Computed values

AlMe2Cl-adsorbed Ge(110) slab with one H atom on each top Ge atom, coverage 0.74 per nm², intact; HSE06-D3//r2SCAN+rVV10 (remark: not checked against measurements; counts from the monomer, though the vapour can be largely dimers); E$_{ads}$ (negative for stable adsorption) -0.67 eV
acetylacetone (enol) adsorbed on TiN(111), with a full layer of NH in the places of the next N, coverage 1.08 per nm², intact; RPA@PBEsol//r2SCAN+rVV10 (remark: not checked against measurements; an idealized termination); E$_{ads}$ (negative for stable adsorption) -0.45 eV
PF$_3$* on Ni/Si-terminated NiSi(111); rev-vdW-DF2 (remark: this method missed its lab check); adsorption energy (negative values indicate binding) -0.84 eV; ΔE$_{form}$ with HF, PH$_3$ and H$_2$ gases as the energy reference -2.24 eV
SiO(ads) on the mixed Mo–Si termination of tetragonal MoSi$_2$(110); optB88-vdW//rev-vdW-DF2 (remark: the same calculation in rev-vdW-DF2 missed its lab check); adsorption energy (negative values indicate binding) -2.33 eV; ΔE$_{form}$ with H$_2$O, SiH$_4$ and H$_2$ gases as the energy reference -1.11 eV
HNMe2 adsorbed on bare Cu2O(111), coverage 0.81 per nm², intact; RPBE-D3//r2SCAN+rVV10; E$_{ads}$ (negative for stable adsorption) -1.88 eV
PH$_3$ adsorbed at the hydroxylated (111) facet of bixbyite-structured Y$_2$O$_3$ bearing 3.1 bridging OH groups per nm², coverage 0.52 per nm², intact; rev-vdW-DF2//r2SCAN+rVV10 (remark: not checked against measurements); E$_{ads}$ (negative for stable adsorption) -0.40 eV
Al(N(CH3)2)(CH3)2 adsorbed on Al/Sc-terminated Al3Sc(111); r2SCAN+rVV10//rev-vdW-DF2 (remark: the same calculation in rev-vdW-DF2 missed its lab check); adsorption energy (negative values indicate binding) -1.77 eV; ΔE$_{form}$ (ref. Al(s), CH$_4$(g), NH$_3$(g), H$_2$(g)) 1.44 eV
B2H6 adsorbed on Si(110), with one H on each top Si atom, coverage 0.80 per nm², intact; ωB97M-V//r2SCAN+rVV10 (remark: not checked against measurements); E$_{ads}$ (negative for stable adsorption) -0.23 eV
H$_2$O/amorphous HfO$_2$ adsorption system with a bare substrate, coverage 0.84 per nm², intact; RPBE-D3//r2SCAN+rVV10 (remark: not checked against measurements; one small patch, and a learned potential made the glass; at best metastable, as a reacted form is lower in r2SCAN+rVV10); E$_{ads}$ (negative for stable adsorption) -1.40 eV
SiH2(NMe2)2 adsorbed on Ru(0001), with a quarter layer of O in hcp hollows (2×2), coverage 0.99 per nm², intact; vdW-DF2 (remark: not checked against measurements; at best metastable, as a reacted form is lower in r2SCAN+rVV10; a bond of the surface opens); E$_{ads}$ (negative for stable adsorption) -1.22 eV
Sn(NEtMe)4 adsorbed on α-cristobalite SiO2(101) with 4.9 single silanols per nm², coverage 0.61 per nm², intact; rev-vdW-DF2//r2SCAN+rVV10 (remark: the same calculation in r2SCAN+rVV10 missed its lab check); E$_{ads}$ (negative for stable adsorption) -1.37 eV
HBr adsorbed on the bare (110) facet of Ta, coverage 0.81 per nm², intact; rev-vdW-DF2 (remark: the same calculation in r2SCAN+rVV10 missed its lab check; at best metastable, as a reacted form is lower in r2SCAN+rVV10); E$_{ads}$ (negative for stable adsorption) -0.35 eV